Relaxed structures from a DFT study of these cases:
- (tert-butylimido)tris(dimethylamido)tantalum adsorbed on a full inhibitor layer of butanethiol (bound by BuSH → C4H9S* + ½ H2; 5.9 per nm²) on bare Mo(110)
- the reaction Ta(NtBu)(NMe2)3 → C10H26N4Ta* + H* (by C-H scission; Ta(NtBu)(NMe2)3 = (tert-butylimido)tris(dimethylamido)tantalum) at a full inhibitor layer of butanethiol (bound by BuSH → C4H9S* + ½ H2; 5.9 per nm²) on bare Mo(110)
- the reaction Ta(NtBu)(NMe2)3 → Ta(NtBu)(NMe2)2* + NMe2* (Ta(NtBu)(NMe2)3 = (tert-butylimido)tris(dimethylamido)tantalum) at a full inhibitor layer of butanethiol (bound by BuSH → C4H9S* + ½ H2; 5.9 per nm²) on bare Mo(110)
- the reaction [C4H9S]* + Ta(NtBu)(NMe2)3 → NMe2* + [C4H9S]Ta(NtBu)(NMe2)2 (Ta(NtBu)(NMe2)3 = (tert-butylimido)tris(dimethylamido)tantalum) at a full inhibitor layer of butanethiol (bound by BuSH → C4H9S* + ½ H2; 5.9 per nm²) on bare Mo(110)
- (tert-butylimido)tris(dimethylamido)tantalum adsorbed on a full inhibitor layer of butanethiol (bound by BuSH → C4H9S* + ½ H2; 5.9 per nm²), less one molecule per cell, on bare Mo(110)
- the reaction Ta(NtBu)(NMe2)3 → C10H26N4Ta* + H* (by C-H scission; Ta(NtBu)(NMe2)3 = (tert-butylimido)tris(dimethylamido)tantalum) at a full inhibitor layer of butanethiol (bound by BuSH → C4H9S* + ½ H2; 5.9 per nm²), less one molecule per cell, on bare Mo(110)
- the reaction Ta(NtBu)(NMe2)3 → Ta(NtBu)(NMe2)2* + NMe2* (Ta(NtBu)(NMe2)3 = (tert-butylimido)tris(dimethylamido)tantalum) at a full inhibitor layer of butanethiol (bound by BuSH → C4H9S* + ½ H2; 5.9 per nm²), less one molecule per cell, on bare Mo(110)
- the reaction [C4H9S]* + Ta(NtBu)(NMe2)3 → NMe2* + [C4H9S]Ta(NtBu)(NMe2)2 (Ta(NtBu)(NMe2)3 = (tert-butylimido)tris(dimethylamido)tantalum) at a full inhibitor layer of butanethiol (bound by BuSH → C4H9S* + ½ H2; 5.9 per nm²), less one molecule per cell, on bare Mo(110)

They can include metastable forms and reference structures, such as a clean host or a free molecule. Learned potentials proposed many of the starting structures, and made any amorphous part.

A slab (C42H99Mo88N4S8Ta), relaxed in r2SCAN+rVV10 with the first 44 atoms held:
242
Lattice="12.9631 0 0 -6.1003 11.8623 0 0 0 32.5" pbc="T T F"
Mo 6.482 0 6
Mo 9.15 0.539 6
Mo 11.819 1.078 6
Mo 1.525 1.618 6
Mo 4.194 2.157 6
Mo 6.863 2.696 6
Mo 9.532 3.235 6
Mo -0.762 3.774 6
Mo 1.906 4.314 6
Mo 4.575 4.853 6
Mo 7.244 5.392 6
Mo -3.05 5.931 6
Mo -0.381 6.47 6
Mo 2.288 7.01 6
Mo 4.957 7.549 6
Mo 7.625 8.088 6
Mo -2.669 8.627 6
Mo 0 9.166 6
Mo 2.669 9.706 6
Mo 5.338 10.245 6
Mo -4.957 10.784 6
Mo -2.288 11.323 6
Mo 0 0 8.223
Mo 2.669 0.539 8.223
Mo 5.338 1.078 8.223
Mo 8.007 1.618 8.223
Mo 10.676 2.157 8.223
Mo 0.381 2.696 8.223
Mo 3.05 3.235 8.223
Mo 5.719 3.774 8.223
Mo 8.388 4.314 8.223
Mo -1.906 4.853 8.223
Mo 0.763 5.392 8.223
Mo 3.431 5.931 8.223
Mo 6.1 6.47 8.223
Mo 8.769 7.01 8.223
Mo -1.525 7.549 8.223
Mo 1.144 8.088 8.223
Mo 3.813 8.627 8.223
Mo 6.482 9.166 8.223
Mo -3.813 9.706 8.223
Mo -1.144 10.245 8.223
Mo 1.525 10.784 8.223
Mo 4.194 11.323 8.223
Mo 11.801 1.103 10.428
Mo 1.531 1.61 10.441
Mo 6.845 2.703 10.442
Mo 1.889 4.33 10.442
Mo 7.259 5.392 10.429
Mo -3.053 5.961 10.435
Mo 2.304 6.984 10.435
Mo 7.612 8.094 10.443
Mo 5.355 10.235 10.437
Mo -2.299 11.338 10.423
Mo 9.142 0.524 10.47
Mo 4.189 2.158 10.457
Mo 9.522 3.225 10.484
Mo -0.772 3.78 10.459
Mo 4.566 4.86 10.452
Mo -0.382 6.472 10.479
Mo 4.965 7.549 10.46
Mo -2.66 8.62 10.461
Mo 0.005 9.16 10.451
Mo 2.669 9.704 10.47
Mo -4.957 10.785 10.455
Mo 0.416 11.859 10.472
Mo -0.005 0.029 12.616
Mo 5.307 1.069 12.597
Mo 10.7 2.142 12.63
Mo 0.373 2.662 12.588
Mo 3.1 3.258 12.628
Mo 5.744 3.792 12.611
Mo 8.422 4.329 12.611
Mo -1.921 4.827 12.586
Mo 3.417 5.899 12.643
Mo 6.148 6.503 12.609
Mo 8.781 6.974 12.638
Mo 1.137 8.033 12.588
Mo 3.846 8.627 12.6
Mo 6.49 9.18 12.646
Mo -3.806 9.732 12.585
Mo -1.199 10.268 12.568
Mo 4.218 11.313 12.587
Mo 2.649 0.534 12.664
Mo 0.82 5.418 12.677
Mo 7.983 1.632 12.754
Mo -1.528 7.584 12.763
Mo 1.482 10.733 12.76
S 0.075 9.268 14.343
S 8.912 0.108 14.384
S 3.839 1.788 14.395
S -0.453 4.095 14.358
S 4.659 7.096 14.432
S -5.311 10.522 14.419
S 7.22 3.291 14.508
S -2.877 6.764 14.687
H 7.708 5.248 15.793
H -2.737 8.96 15.756
H 9.045 4.1 15.876
H 5.809 10.49 15.937
C 7.959 4.195 15.956
H 4.743 5.254 15.953
C -3.192 8.005 16.038
C 4.43 6.293 16.101
H 8.688 8.145 16.066
H 2.187 8.257 16.076
C 6.859 10.214 16.074
C 8.816 0.034 16.213
C 3.629 1.676 16.232
C -0.534 4.307 16.192
H 0.827 7.163 16.162
C 0.285 9.224 16.191
H -0.83 5.348 16.344
H 3.358 6.31 16.31
H 6.913 9.139 16.255
H 2.6 1.354 16.405
H 1.58 4.568 16.449
H 7.795 0.327 16.476
H 5.642 1.019 16.52
H -1.351 3.662 16.529
H 0.652 10.212 16.467
H 2.868 10.844 16.469
H -1.639 11.581 16.5
H 10.85 0.633 16.569
H 9.7 1.957 16.552
H 3.744 2.701 16.597
H 1.025 2.917 16.637
C 1.222 8.099 16.575
H -0.714 9.093 16.61
H 0.597 0.216 16.948
C 4.637 0.74 16.861
C 9.84 0.922 16.885
C 0.771 3.957 16.87
H 6.3 6.965 16.909
C 5.234 7 17.174
H 4.959 8.061 17.193
H -4.352 10.768 17.177
C -5.423 11.006 17.171
C 7.427 3.672 17.275
H 6.333 3.763 17.295
H -1.603 7.286 17.305
H 7.643 2.601 17.366
C -2.686 7.453 17.358
H -3.129 6.463 17.518
C 1.424 7.969 18.085
H 3.24 9.137 18.247
H 1.92 7.013 18.284
C 4.569 0.789 18.386
C 9.71 0.835 18.401
C 0.693 4.144 18.384
H 9.13 4.369 18.383
H 7.786 5.485 18.365
H -2.524 9.321 18.423
C 8.037 4.423 18.454
H 5.327 5.339 18.536
H 1.77 10.07 18.529
C 6.944 10.717 18.544
H 0.457 5.19 18.613
C 5.028 6.392 18.557
H 0.446 7.909 18.58
C -3.008 8.344 18.552
H -4.085 8.544 18.568
H 5.894 11.03 18.554
H 3.56 0.512 18.714
H 8.682 1.086 18.687
H 4.721 1.824 18.717
C 2.242 9.101 18.694
H 6.935 9.635 18.711
H 3.761 11.66 18.719
H 6.61 0.175 18.761
H 10.526 2.791 18.838
H -0.145 3.555 18.773
H 2.827 4.32 18.751
H 3.959 6.395 18.793
H -0.645 10.704 18.764
H 11.712 1.489 18.891
H 2.206 2.679 18.897
C 10.677 1.748 19.128
C 1.973 3.729 19.096
C -0.504 11.75 19.054
H 6.85 7.215 19.409
H 0.925 0.616 19.493
C 5.787 7.129 19.652
H -4.238 11.008 19.742
C -5.255 11.402 19.669
C 7.578 3.893 19.804
H 5.396 8.142 19.781
H 2.366 8.977 19.772
H 7.866 2.847 19.936
H 6.492 3.948 19.898
H -1.51 7.506 19.882
C -2.583 7.719 19.875
H -3.102 6.77 20.038
H -0.563 11.807 20.143
H 10.553 1.683 20.209
H 1.889 3.853 20.18
H 2.487 6.807 20.472
H 8.011 4.463 20.63
H 5.708 6.615 20.612
H -5.738 11.26 20.638
H -1.351 4.377 20.739
H -2.8 8.372 20.723
H 4.304 3.278 20.957
H -0.305 2.077 21.06
H 3.492 5.634 21.34
H 2.694 1.383 21.378
C 2.865 6.516 21.462
H 5.613 2.371 21.736
H 0.486 7.762 21.67
C -1.32 4.484 21.833
H 3.491 7.342 21.83
C 4.791 3.07 21.913
H -1.19 5.549 22.047
H 4.006 0.458 22.134
C -0.402 2.283 22.134
H 10.659 4.182 22.223
C 3.207 1.182 22.32
H 5.206 4.002 22.302
N -0.256 3.694 22.419
N 1.775 6.236 22.368
H 11.573 1.917 22.453
C 0.954 7.407 22.601
H 0.359 1.708 22.658
C 3.777 2.482 22.902
H 2.494 0.734 23.015
H 1.545 8.237 23.015
N 2.716 3.425 23.111
Ta 1.333 4.529 23.29
H 0.15 7.196 23.314
H 5.281 1.47 24.108
C 4.47 2.191 24.238
H 4.886 3.111 24.654
H -0.955 5.534 24.74
H 3.752 1.784 24.953
N 0.972 4.829 25.231
C -0.32 5.363 25.616
H 2.759 4.132 26.057
H -0.223 6.319 26.15
H -0.863 4.668 26.273
C 1.804 4.544 26.379
H 1.999 5.454 26.965
H 1.323 3.82 27.052

A slab (C32H72Mo88S8), relaxed in r2SCAN+rVV10 with the first 44 atoms held:
200
Lattice="12.9631 0 0 -6.1003 11.8623 0 0 0 27.5" pbc="T T F"
Mo 6.482 0 6
Mo 9.15 0.539 6
Mo 11.819 1.078 6
Mo 1.525 1.618 6
Mo 4.194 2.157 6
Mo 6.863 2.696 6
Mo 9.532 3.235 6
Mo -0.762 3.774 6
Mo 1.906 4.314 6
Mo 4.575 4.853 6
Mo 7.244 5.392 6
Mo -3.05 5.931 6
Mo -0.381 6.47 6
Mo 2.288 7.01 6
Mo 4.957 7.549 6
Mo 7.625 8.088 6
Mo -2.669 8.627 6
Mo 0 9.166 6
Mo 2.669 9.706 6
Mo 5.338 10.245 6
Mo -4.957 10.784 6
Mo -2.288 11.323 6
Mo 0 0 8.223
Mo 2.669 0.539 8.223
Mo 5.338 1.078 8.223
Mo 8.007 1.618 8.223
Mo 10.676 2.157 8.223
Mo 0.381 2.696 8.223
Mo 3.05 3.235 8.223
Mo 5.719 3.774 8.223
Mo 8.388 4.314 8.223
Mo -1.906 4.853 8.223
Mo 0.763 5.392 8.223
Mo 3.431 5.931 8.223
Mo 6.1 6.47 8.223
Mo 8.769 7.01 8.223
Mo -1.525 7.549 8.223
Mo 1.144 8.088 8.223
Mo 3.813 8.627 8.223
Mo 6.482 9.166 8.223
Mo -3.813 9.706 8.223
Mo -1.144 10.245 8.223
Mo 1.525 10.784 8.223
Mo 4.194 11.323 8.223
Mo 11.8 1.101 10.431
Mo 1.53 1.609 10.443
Mo 6.845 2.705 10.441
Mo 1.889 4.331 10.441
Mo 7.259 5.391 10.428
Mo -3.053 5.962 10.435
Mo 2.303 6.986 10.437
Mo 7.612 8.093 10.443
Mo 5.356 10.235 10.433
Mo -2.299 11.336 10.425
Mo 9.142 0.525 10.471
Mo 4.19 2.159 10.455
Mo 9.524 3.223 10.484
Mo -0.773 3.778 10.456
Mo 4.564 4.86 10.452
Mo -0.381 6.472 10.477
Mo 4.964 7.549 10.458
Mo -2.659 8.62 10.463
Mo 0.005 9.161 10.456
Mo 2.669 9.705 10.469
Mo -4.957 10.783 10.455
Mo 0.417 11.857 10.471
Mo -0.001 0.025 12.615
Mo 5.309 1.07 12.593
Mo 10.7 2.143 12.631
Mo 0.378 2.659 12.587
Mo 3.103 3.256 12.627
Mo 5.744 3.794 12.612
Mo 8.426 4.336 12.61
Mo -1.924 4.832 12.583
Mo 3.416 5.899 12.645
Mo 6.145 6.501 12.606
Mo 8.779 6.975 12.642
Mo 1.13 8.032 12.592
Mo 3.844 8.629 12.596
Mo 6.486 9.177 12.645
Mo -3.805 9.735 12.589
Mo -1.196 10.262 12.576
Mo 4.218 11.309 12.586
Mo 2.653 0.532 12.664
Mo 0.815 5.409 12.668
Mo 7.978 1.637 12.753
Mo -1.533 7.577 12.761
Mo 1.489 10.741 12.764
S 8.932 0.137 14.384
S 3.847 1.784 14.386
S -0.471 4.087 14.355
S 4.661 7.11 14.428
S 0.117 9.302 14.355
S -5.328 10.507 14.417
S 7.229 3.321 14.5
S -2.882 6.767 14.697
H -2.692 8.976 15.717
H 7.607 5.243 15.869
H 8.971 4.129 15.975
C 7.88 4.193 16.01
H 4.731 5.28 15.966
C -3.172 8.04 16.021
H 8.713 8.208 16.044
H 5.823 10.536 15.97
C 4.411 6.318 16.102
H 2.359 8.502 16.101
C 6.871 10.248 16.093
C 8.933 0.169 16.225
C 3.683 1.684 16.223
H 1.725 4.277 16.233
C -0.404 4.471 16.163
H -0.47 5.56 16.221
H 1.084 7.311 16.17
C 0.381 9.32 16.197
H 3.336 6.334 16.298
H 6.913 9.177 16.295
H 10.975 0.804 16.394
H 2.647 1.41 16.432
H 9.816 2.118 16.388
H 0.682 10.339 16.44
H 7.924 0.466 16.527
H 5.677 0.954 16.457
H 3.012 10.999 16.534
H -1.647 11.559 16.477
H 3.855 2.703 16.58
H -1.314 4.047 16.598
C 1.403 8.274 16.59
H -0.596 9.126 16.646
H 0.856 2.832 16.709
C 4.673 0.712 16.828
C 9.99 1.106 16.772
C 0.853 3.925 16.8
H 0.646 0.257 16.925
H 6.269 7.017 16.912
C 5.203 7.04 17.175
H 4.914 8.098 17.186
H -4.313 10.801 17.152
C -5.381 11.051 17.163
H 7.491 2.522 17.304
C 7.296 3.6 17.276
H 6.204 3.708 17.261
H -1.601 7.318 17.31
C -2.678 7.523 17.36
H -3.155 6.557 17.57
C 1.591 8.148 18.102
C 9.992 1.112 18.298
C 0.978 4.331 18.265
H 0.945 5.423 18.336
H 2.101 7.203 18.307
H 3.393 9.328 18.311
H -2.488 9.456 18.292
C 4.644 0.775 18.353
H 3.136 4.167 18.37
H 12.067 1.702 18.486
H 8.956 4.113 18.536
C 7.868 4.247 18.533
H 7.699 5.329 18.491
H 5.313 5.388 18.542
C -2.965 8.491 18.503
H -4.042 8.69 18.534
C 7.005 10.783 18.55
H 10.93 3.041 18.585
C 5.011 6.439 18.564
H 0.607 8.068 18.582
H 1.913 10.249 18.582
H 5.962 11.113 18.574
H 10.111 0.086 18.662
H 6.704 0.214 18.701
H 3.648 0.488 18.708
H 9.015 1.446 18.663
H 4.79 1.815 18.668
C 2.387 9.279 18.738
H 6.98 9.702 18.723
H -0.514 10.713 18.72
H 0.108 3.968 18.822
H 3.947 6.439 18.818
C 11.087 1.999 18.87
H 2.283 2.713 18.877
C 2.254 3.805 18.906
C -0.398 11.761 19.007
H 6.851 7.231 19.411
H 1.004 0.673 19.5
C 5.784 7.181 19.646
H 5.422 8.207 19.748
H -4.153 11.06 19.711
C -5.17 11.457 19.664
C 7.275 3.677 19.815
H 2.492 9.133 19.816
H 7.449 2.6 19.883
H 6.194 3.833 19.852
H 2.345 4.116 19.949
H -1.424 7.786 19.861
C -2.502 7.968 19.856
H 11.124 1.952 19.96
H -2.995 7.022 20.095
H -0.444 11.817 20.097
H 5.68 6.692 20.617
H -5.636 11.3 20.639
H 7.71 4.142 20.702
H -2.725 8.673 20.66
